| crystal | symmetry | functional | result |
|---|---|---|---|
| Ba2SrCaAu | P4/mmm | DFT (r2SCAN) | wavelength (dip in reflectance) 400 nm; reflectance (dip in reflectance) 43 % |
| HfTa2NbC4 | P2/m, No. 10 | DFT (r2SCAN) | formation energy -0.8 eV per atom |
| Ca2GaAlO5 | Ima2, No. 46 | DFT (r2SCAN) | energy above hull 0.0 meV/atom; cohesive energy 5.73 eV/atom; density 4.11 g/cm³ |
| RbLa2C6O6N6Cl | P6_3/m, No. 176 | DFT (r2SCAN) | shear modulus 26.4 GPa; Young's modulus 68.9 GPa; Poisson ratio 0.31; density 3.69 g/cm³; hydrostatic bulk modulus 50.4 GPa; universal anisotropy index 4.1 |